Calculated properties

According to G0W0@r²SCAN, tetragonal ordered Mg0.8Cd0.2Te [No. 82] (against: water) has a calculated band gap by G0W0 of 3.63 eV.

According to r²SCAN+rVV10, tetragonal Mg2OSe [No. 129] has a calculated band gap of 3.5 eV.

At the r2SCAN level, a (101) slab of tetragonal Zn4Ir [No. 87] shows a surface energy of 1.3 J/m².

According to RPBE, the (001) surface of BaRh5Sb3 [Cmcm] has an adsorption energy of CO by RPBE of -2.32 eV.

According to r2SCAN, the (210) surface of D03 Fe3Ga [Fm-3m] has a surface energy of 2.0 J/m².

According to r²SCAN+rVV10, zinc-blende beryllium selenide [No. 216] has a net magnetic moment of 0.0 μB per atom.

According to RPBE, a (010) slab of monoclinic Dy5SiS5 [No. 12] (remark: on (010), N next to Dy, H to Dy and Si) has a barrier to splitting gaseous NH3 in RPBE of 0.33 eV, a barrier to splitting adsorbed NH3 in RPBE of 1.06 eV, a transition-state energy for splitting NH3 in RPBE of 0.326 eV and an energy of NH3's fragments side by side in RPBE of -0.21 eV.

At the r²SCAN+rVV10 level, a neutral Sn-site vacancy (V_Sn) in monoclinic SnRhS [No. 14] shows a change of the net moment by a vacancy of 0.05 μB.

At the vdW-DF3-opt2 level, tetragonal Ta5Se2 [No. 139] shows a formation energy of -0.4 eV per atom.

According to r2SCAN, the (100) surface of BaLaGa3O7 [Cmm2] has a surface energy of 1.3 J/m².

At the HSE06 with spin-orbit coupling level, orthorhombic YAsTe [No. 62] shows an excess of the least direct gap over the band gap by HSE06 with spin-orbit coupling of 0.02 eV and a narrowing of HSE06's band gap by spin-orbit coupling of 0.05 eV.

At the r2SCAN level, a (001) slab of tetragonal ZnCu2O4 [No. 141] shows an adsorption energy of H2O on a metal or metalloid ion of -0.40 eV, an adsorption energy of NH3 on a metal or metalloid ion of -0.59 eV and an adsorption energy of H2O on a metal or metalloid ion less that of NH3 of 0.19 eV.

At the r2SCAN level, monoclinic Sn3GeO5 [No. 4] shows a bulk modulus of 37 GPa.

At the HSE06 level, η-phase Fe2Ti4O shows a largest atomic moment of 2.74 μB and a magnetisation of 0.17 T.

According to r2SCAN, Sr4Sn11ReO16 [P1] has a net magnetic moment of 0.0 μB per atom.

According to r2SCAN, tetragonal FeMnCaGe2 [No. 119] has a density of 5.47 g/cm³, an energy above competing phases of 54 meV/atom, a cohesive energy of 3.93 eV/atom and a states at Fermi level of 0.24 per eV per atom.

At the r²SCAN+U+rVV10 level, triclinic Mn7As10O18Br8 [No. 2] (remark: the magnetic order is undecided) shows a net magnetic moment of 0.1 μB per atom.

According to r²SCAN+rVV10, rhombohedral Ga4Co [No. 166] has a shear modulus of 46 GPa and a Young's modulus of 116 GPa.

According to r²SCAN+rVV10, a (10-11) slab of rhombohedral NiB4 [No. 166] (nonmagnetic calculation) has a work function of 5.8 eV.

At the r2SCAN level, YAB (yttrium aluminium borate) shows a net magnetic moment of 0.0 μB per atom.

At the r²SCAN, against HSE06's band edges level, Mg on Si's site in 8H-SiC [P63mc] shows a defect's acceptor level, above the valence-band top of 0.97 eV and a defect's deepest level, from the nearer band edge of 1.22 eV.

According to r2SCAN, Hf2Pd3Zn [P-3m1] has a density of 12.14 g/cm³, an energy above competing phases of 80 meV/atom, a cohesive energy of 5.07 eV/atom and a states at Fermi level of 0.57 per eV per atom.

According to HSE06, tetragonal CaSiP2 [No. 92] has a calculated least direct gap of 1.72 eV.

According to r²SCAN+rVV10, the (311) surface of Tl2CdBr2Cl2 [Ama2] (remark: perhaps lowered by a distortion) has a surface energy of 0.3 J/m².

At the r2SCAN level, trigonal GaBaSiH [No. 156] shows a density of 4.72 g/cm³, an energy above competing phases of -10 meV/atom and a cohesive energy of 3.50 eV/atom.

According to the study of doping limits (r²SCAN, against HSE06's band edges), orthorhombic calcium titanium trioxide [No. 62] has a n-type doping limit below the conduction-band bottom of -0.97 eV.

At the r2SCAN level, orthorhombic ZnCu2GeSe2S2 [No. 31] shows a shear modulus of 34 GPa and a Young's modulus of 87 GPa.

At the r²SCAN, against HSE06's band edges level, interstitial Zn in Pb3O4 [P42/mbc] shows a defect's deepest level, from the nearer band edge of 0.70 eV.

At the r2SCAN level, orthorhombic Sc5As2Se2 [No. 64] shows a surface energy of the lowest termination of the easiest face of 0.59 J/m² and a work function of the lowest termination of the easiest face of 3.43 eV.

According to r2SCAN, Sn8Ge15ReO48 [P1] has a formation energy of -1.7 eV per atom.

According to r2SCAN, the (111) surface of PbY16Zn7S32 [P-43m] has a surface energy of 0.7 J/m².

According to the study of adsorption in HSE06+D4 (starting from r²SCAN's structures), a (001) slab of ThCr2Si2-type Rh2BaAs2 has an adsorption energy of H by HSE06+D4 of 0.43 eV, an adsorption energy of CO by HSE06+D4 of -0.67 eV and an adsorption energy of H less that of CO by HSE06+D4 of 1.10 eV.